{"formula": "Cu-for-Ta substitution at the (10-12) twin interface in WC-type TaN", "case": "areal solute density 1/0.69 nm⁻²", "xc": "DFT (PBEsol)", "remark": "not checked against measurements", "E_seg at the most stable segregation site, relative to a substitutional site in bulk TaN (negative if bound) [eV]": -1.50}